DFT results

We ran r2SCAN + SOC on rhombohedral Sb$_2$SnTe$_4$ [R-3m, no. 166] (remark: The undoped crystal's own electrons and holes change the coefficient by 10 μV/K or more up to 10¹⁸ per cm³ at 300 K, up to 10¹⁹ at 600 K and up to 10²⁰ at 900 K, and the second set's often at heavier doping and lower temperature too. Those values hang on the gap, and on giving electrons and holes the same relaxation time. r2SCAN usually makes a gap too narrow. HSE06 gives these bands a gap of 0.12 eV) and found that its a-axis electrical conductivity per relaxation time σ/τ of the undoped material at 300 K is 0.35 ×10¹⁸ per Ω m s, its a-axis electrical conductivity per relaxation time σ/τ of the undoped material at 600 K is 2.1 ×10¹⁸ per Ω m s, its a-axis electrical conductivity per relaxation time σ/τ of the undoped material at 900 K is 6.0 ×10¹⁸ per Ω m s, its c-axis electrical conductivity per relaxation time σ/τ of the undoped material at 600 K is 0.67 ×10¹⁸ per Ω m s and its c-axis electrical conductivity per relaxation time σ/τ of the undoped material at 900 K is 2.5 ×10¹⁸ per Ω m s.
We ran r2SCAN + SOC on rhombohedral CuK$_5$Sb$_2$ [R-3m, no. 166] (remark: The undoped crystal's own electrons and holes change the coefficient by 10 μV/K or more up to 10¹⁸ per cm³ at 900 K, and the second set's often at heavier doping and lower temperature too. Those values hang on the gap, and on giving electrons and holes the same relaxation time. r2SCAN usually makes a gap too narrow. HSE06 gives these bands a gap of 1.34 eV) and found that its undoped electrical conductivity over relaxation time at 600 K is 3.3e-05 ×10¹⁸ per Ω m s.
When monoclinic GePtSe$_3$ [C2/m, no. 12] is calculated with HSE06 + SOC, the intrinsic conductivity normalised by the scattering time τ along the axis of highest σ at 600 K is 1e-05 ×10¹⁸ per Ω m s, the second-largest eigenvalue of the σ/τ tensor at zero doping and 600 K is 8.7e-06 ×10¹⁸ per Ω m s and the undoped electrical conductivity over relaxation time along the third principal axis at 600 K is 6.4e-06 ×10¹⁸ per Ω m s.
We ran HSE06 + SOC on rhombohedral BiS$_3$Sc [R3c, no. 161] and found that its a-axis electrical conductivity per relaxation time σ/τ of the undoped material at 900 K is 0.00047 ×10¹⁸ per Ω m s and its c-axis electrical conductivity per relaxation time σ/τ of the undoped material at 900 K is 0.00058 ×10¹⁸ per Ω m s.